Simulation summary

Compound; Case; Theory; Remark; Result
one Nb atom replacing one Si atom 0.4 Å under the Si-terminated (10-12) face of NbSi2; -; RPBE on rescaled rev-vdW-DF2 geometries; the same calculation in rev-vdW-DF2 missed its lab check on pure metals; "substitutional formation energy E_form (Nb supplied by solid niobium, Si removed to solid silicon) 1.57 eV; ΔE_seg (this site minus the equivalent site at 4.1 Å depth) -0.25 eV"
Pt on Ru's site in amorphous Ru50Zr50; mean over sites; RPBE on r²SCAN geometries; "not checked against measurements; a learned potential made the glass"; substitutional defect formation energy (bulk Pt and bulk Ru reservoirs) -1.31 eV
indium in place of an copper atom in amorphous Cu50Zr50; mean over sites; PBEsol on r²SCAN geometries; "not checked against measurements; a learned potential made the glass"; substitutional defect formation energy (bulk In and bulk Cu reservoirs) 0.20 eV
zirconium in place of an molybdenum atom in amorphous MoN; mean over sites; PBEsol on r²SCAN geometries; "not checked against measurements; a learned potential made the glass; the glass settled further at some sites"; substitutional defect formation energy (bulk Zr and bulk Mo reservoirs) -1.85 eV
phosphorus in place of an tantalum atom in amorphous Ta4N; mean over sites; r2SCAN; "not checked against measurements; a learned potential made the glass"; substitutional defect formation energy (bulk P and bulk Ta reservoirs) -0.96 eV
substitutional Hf at the Si site 5.1 Å below the Si/Ti-terminated Ti5Si3(0001) surface; -; rev-vdW-DF2; this method missed its lab check on pure metals; substitutional formation energy E_form (Hf supplied by solid hafnium, Si removed to solid silicon) 3.75 eV
Nb substituting for one Al atom in the outermost atomic layer of Al-terminated θ-CuAl2(001); Nb relaxes off the site; BEEF-vdW on rescaled rev-vdW-DF2 geometries; the same calculation in rev-vdW-DF2 missed its lab check on pure metals; "substitutional formation energy E_form (Nb supplied by solid niobium, Al removed to solid aluminum) 0.66 eV; ΔE_seg (this site minus the equivalent site at 4.7 Å depth) 0.49 eV"
rhenium in place of an titanium atom in amorphous Ti47N33O20; mean over sites; RPBE on r²SCAN geometries; "not checked against measurements; a learned potential made the glass"; substitutional defect formation energy (bulk Re and bulk Ti reservoirs) 3.51 eV
niobium substituting for a single rhodium atom 0.5 Å beneath the silicon-terminated (011) surface of RhSi in the MnP structure; axes b < a < c; r²SCAN+rVV10 on rescaled rev-vdW-DF2 geometries; the same calculation in rev-vdW-DF2 missed its lab check on pure metals; "substitutional formation energy E_form (Nb supplied by solid niobium, Rh removed to solid rhodium) 1.82 eV; ΔE_seg (this site minus the equivalent site at 3.3 Å depth) 0.05 eV"
Al-terminated NiAl(100) with one Al atom in the surface plane replaced by Sn; -; r²SCAN+rVV10 on rescaled rev-vdW-DF2 geometries; "the same calculation in rev-vdW-DF2 missed its lab check on pure metals; the clean slab may be magnetic"; substitution energy E_sub (Sn from solid α-Sn, Al to solid Al) -0.08 eV
Sc in place of one Ti atom 1.0 Å below the Si-terminated C54-TiSi2(111) surface; axes a < b < c; r²SCAN+rVV10 on rescaled rev-vdW-DF2 geometries; "the same calculation in rev-vdW-DF2 missed its lab check on pure metals; the clean surface is partly reconstructed"; "substitutional formation energy E_form (Sc supplied by solid scandium, Ti removed to solid titanium) 0.13 eV; ΔE_seg (this site minus the equivalent site at 4.7 Å depth) -0.65 eV"
single Rh_Si substitutional defect in the first atomic layer of CsCl-type RuSi(110) with mixed Ru/Si termination; -; RPBE on rescaled rev-vdW-DF2 geometries; the same calculation in rev-vdW-DF2 missed its lab check on pure metals; "substitutional formation energy E_form (Rh supplied by solid rhodium, Si removed to solid silicon) 1.67 eV; ΔE_seg (this site minus the equivalent site at 4.2 Å depth) -0.48 eV"